Computed values

Compound, Space group, System, Method, Remark, Result
baddeleyite-type hafnium(IV) oxide, -, "Hg_Hf, charge -1, spin 1/2, about C1 symmetry, nucleus: Hf with 7 O at 2.05 to 2.26 Å, 2.08 Å from the atom with the most spin", r2SCAN on HSE06 geometries, -, N↑ − N↓ in the atom's Voronoi cell -0.004 electrons
zinc-blende GaP, F-43m, "Ge on P's site, charge 0, spin 1/2, about C1 symmetry, nucleus: Ga with 3 P at 2.36 to 2.37 Å and 1 Ge at 2.38 Å, 2.38 Å from the atom with the most spin", hybrid DFT (HSE06), sensitive to the k-mesh, N↑ − N↓ in the atom's Voronoi cell 0.001 electrons; atomic s spin population ρs (PAW sphere) -0.003 electrons; integrated p spin density inside the atomic PAW sphere -0.005 electrons; d-orbital spin population in the atom's PAW sphere 0.007 electrons
c-elemental silicon, -, "In_Si–Te_Si, charge 0, spin 1/2, about C3v symmetry, nucleus: In with 3 Si at 2.50 Å and 1 Te at 2.85 Å, part of the defect, 4.35 Å from the atom with the most spin", PBEsol on HSE06 geometries, the cell is far too small for this state, N↑ − N↓ in the atom's Voronoi cell 0.013 electrons
zinc-blende indium monophosphide, F-43m, "Si_In–V_P, charge +1, spin 1/2, about Cs symmetry, nucleus: P with 4 In at 2.54 to 2.59 Å, 6.62 Å from the atom with the most spin, mean of 2 alike", r2SCAN on HSE06 geometries, -, N↑ − N↓ in the atom's Voronoi cell 0.019 electrons
baddeleyite (zirconium(IV) oxide), -, "Fe_Zr, charge -2, spin 2, about C1 symmetry, nucleus: Fe with 6 O at 2.09 to 2.34 Å, part of the defect and with the most spin", hybrid DFT (HSE06), -, N↑ − N↓ in the atom's Voronoi cell 3.742 electrons; atomic s spin population ρs (PAW sphere) 0.014 electrons; integrated p spin density inside the atomic PAW sphere 0.016 electrons; d-orbital spin population in the atom's PAW sphere 3.664 electrons
diamond (carbon), -, "Pt_C, charge +1, spin 1/2, about C3v symmetry, nucleus: Pt with 7 C at 1.86 to 2.52 Å, part of the defect, 1.86 Å from the atom with the most spin", hybrid DFT (HSE06), -, N↑ − N↓ in the atom's Voronoi cell 0.233 electrons; integrated p spin density inside the atomic PAW sphere 0.054 electrons; d-orbital spin population in the atom's PAW sphere 0.121 electrons
zircon-type hafnium(IV) silicate, -, "P_Si–Ti_Hf, charge -3, spin 1, about C1 symmetry, nucleus: Ti with 7 O at 2.10 to 2.44 Å, part of the defect and with the most spin", hybrid DFT (HSE06), -, N↑ − N↓ in the atom's Voronoi cell 1.723 electrons; atomic s spin population ρs (PAW sphere) 0.009 electrons; integrated p spin density inside the atomic PAW sphere 0.009 electrons; d-orbital spin population in the atom's PAW sphere 1.643 electrons
rutile tin(IV) oxide, P42/mnm, "Zn_Sn, charge +2, spin 2, about C2v symmetry, nucleus: Sn with 6 O at 2.04 to 2.07 Å, 4.71 Å from the atom with the most spin, mean of 2 alike", DD-PBE0 on HSE06 geometries, "a lower, rearranged state exists", N↑ − N↓ in the atom's Voronoi cell -0.001 electrons
4H-SiC, P63mc, "Cl on C's site next to Ga on Si's site, 4H polytype, charge -1, spin 1/2, on the hexagonal site of C and the hexagonal site of Si, about C1 symmetry, nucleus: Si with 4 C at 1.88 to 1.89 Å and 1 Si at 2.64 Å, 2.64 Å from the atom with the most spin", DD-PBE0 on HSE06 geometries, -, N↑ − N↓ in the atom's Voronoi cell 0.055 electrons
zinc-blende gallium monoarsenide, -, "Be_Ga–O_As, charge -1, spin 1/2, about Cs symmetry, nucleus: Ga with 4 As at 2.44 to 2.46 Å, 4.06 Å from the atom with the most spin", DD-PBE0 on HSE06 geometries, this charge is never the stable one, N↑ − N↓ in the atom's Voronoi cell 0.026 electrons
rutile titanium(IV) oxide, P42/mnm, "Mn_Ti, charge +1, spin 2, about C1 symmetry, nucleus: Ti with 6 O at 1.91 to 2.07 Å, 2.92 Å from the atom with the most spin, mean of 2 alike", hybrid DFT (HSE06), "a lower, rearranged state exists", N↑ − N↓ in the atom's Voronoi cell 0.001 electrons; atomic s spin population ρs (PAW sphere) 0.002 electrons; integrated p spin density inside the atomic PAW sphere 0.001 electrons
hexagonal La2O3, P-3m1, "Sc on La's site, charge +1, spin 1/2, about Cs symmetry, nucleus: La with 7 O at 2.34 to 2.80 Å, 2.8 Å from the atom with the most spin, mean of 2 alike", PBEsol on HSE06 geometries, -, N↑ − N↓ in the atom's Voronoi cell -0.005 electrons
wurtzite GaN, P63mc, "Mn on Ga's site next to O on N's site, charge 0, spin 5/2, about Cs symmetry, nucleus: Mn with 3 N at 2.05 Å and 1 O at 2.16 Å, part of the defect and with the most spin", hybrid DFT (HSE06), -, N↑ − N↓ in the atom's Voronoi cell 4.587 electrons; atomic s spin population ρs (PAW sphere) 0.031 electrons; integrated p spin density inside the atomic PAW sphere 0.066 electrons; d-orbital spin population in the atom's PAW sphere 4.329 electrons
diamond-cubic germanium, Fd-3m, "Mo_Ge, at the measured lattice, charge 0, spin 1, about Td symmetry, nucleus: Ge with 4 Ge at 2.45 Å, 4.03 Å from the atom with the most spin, mean of 12 alike", PBEsol on HSE06 geometries, -, N↑ − N↓ in the atom's Voronoi cell 0.015 electrons
monoclinic gallium sesquioxide, -, "Pt_Ga, charge 0, spin 1/2, on the Ga site with 6 O at a mean 2.00 Å, about C1 symmetry, nucleus: Pt with 6 O at 2.01 to 2.29 Å, part of the defect and with the most spin", hybrid DFT (HSE06), -, N↑ − N↓ in the atom's Voronoi cell 0.634 electrons; atomic s spin population ρs (PAW sphere) 0.011 electrons; integrated p spin density inside the atomic PAW sphere 0.001 electrons; d-orbital spin population in the atom's PAW sphere 0.621 electrons
HfZrO4, Pc, "Mg on Hf's site next to Ti on Hf's site, polar orthorhombic phase, Hf and Zr in alternate (001) planes, charge -1, spin 1/2, about C1 symmetry, nucleus: Ti with 7 O at 1.78 to 2.57 Å, part of the defect, 3.8 Å from the atom with the most spin", hybrid DFT (HSE06), this charge is never the stable one, N↑ − N↓ in the atom's Voronoi cell -0.001 electrons
rutile germanium(IV) oxide, P42/mnm, "Fe_Ge, charge +1, spin 3/2, about D2h symmetry, nucleus: Fe with 6 O at 1.84 to 1.88 Å, part of the defect and with the most spin", hybrid DFT (HSE06), -, N↑ − N↓ in the atom's Voronoi cell 2.872 electrons; atomic s spin population ρs (PAW sphere) 0.016 electrons; integrated p spin density inside the atomic PAW sphere 0.031 electrons; d-orbital spin population in the atom's PAW sphere 2.811 electrons
alpha-quartz silicon(IV) oxide, -, "Hf_Si–Zr_Si, charge +1, spin 1/2, about C1 symmetry, nucleus: Si with 4 O at 1.60 to 1.62 Å, 3.28 Å from the atom with the most spin", hybrid DFT (HSE06), -, N↑ − N↓ in the atom's Voronoi cell 0.000 electrons